First-principles data

We ran r2SCAN on an O-on-N substitution (site 5 of 6) in HfZr4NbN6 in P3m1 (substituted fraction x = 1/18) and found that its substitution energy E_sub is -1.4 eV.
When a neutral vacant Te site (next to 1 Cd, 2 Mg and 1 Zn) in ordered Mg0.5Cd0.25Zn0.25Te in Amm2 (48 atoms per supercell, pure elements as reference) is calculated with OFR2 (remark: doubtful: it includes the strain energy of another functional's geometry), the ΔEf is 3.1 eV.
When a neutral vacant Cl site in RbBrCl2 in R-3m (48 atoms per supercell, pure elements as reference) is calculated with HSE06 (remark: doubtful: it includes the strain energy of another functional's geometry), the ΔEf is 1.0 eV.
When an In-on-Cd substitution in ordered Rb2Cd0.5Zn0.5Sn in C2/m (25% In-doped) is calculated with r2SCAN+rVV10, the calculated largest energy gap near the Fermi level is 0.267 eV and the calculated E_gap (HOMO-LUMO) is 0.000 eV.
When RbBe4As3 in C2/m is calculated with r2SCAN, the atomic volume is 18 A^3/atom.
We ran HSE06 on Ga substituting for Al in InAlAsSb in R3m (1 in 7) and found that its calculated largest energy gap near the Fermi level is 0.698 eV and its calculated E_gap (HOMO-LUMO) is 0.698 eV.
We ran PBEsol on BaY3Ru in P6_3/mmc and found that its lowest q = 0 optical phonon frequency ν_opt (minus sign if imaginary) is 49.37 cm^-1.
When a Pb-on-Bi substitution in LaSc2BiO6 in Pmm2 (substituted fraction x = 1/4) is calculated with r2SCAN+SOC (remark: doubtful: it includes the strain energy of another functional's geometry), the substitution energy E_sub is 1.4 eV.
When a Sn-on-Si substitution (site 5 of 7) in Si11C in Pmm2 (substituted fraction x = 1/44) is calculated with B3PW91 (remark: doubtful), the calculated largest energy gap near the Fermi level is 0.509 eV and the calculated E_gap (HOMO-LUMO) is 0.509 eV.
When a nanosheet of NbWSSe3 in Pmn2_1 (1L) is calculated with optB88-vdW (remark: doubtful: it includes the strain energy of another functional's geometry), the formation enthalpy is -0.7 eV/atom.
We ran DD-RSH-CAM on Te substituting for Ca in CaAl2O4 in P21/m (1 in 4) and found that its calculated largest energy gap near the Fermi level is 5.063 eV and its calculated E_gap (HOMO-LUMO) is 5.063 eV.
We ran r2SCAN+rVV10+SOC on ScCu4ZnAl2 in P4/mmm and found that its near-Fermi-level density of states (DOS, window half-width ≈ 0.4 eV) is 0.357 states/eV per atom.